{"formula": "pyrochlore Ca₂Ir₂O₇", "case": "compare: mixture", "xc": "RPBE against the same mixture relaxed again", "RPBE energy relative to the mixture of competing phases [meV/atom]": -19}
{"formula": "Mg₂NCl", "sg": "No. 166", "case": "compare: mixture", "xc": "RPBE against the same mixture relaxed again", "RPBE energy relative to the mixture of competing phases [meV/atom]": 47}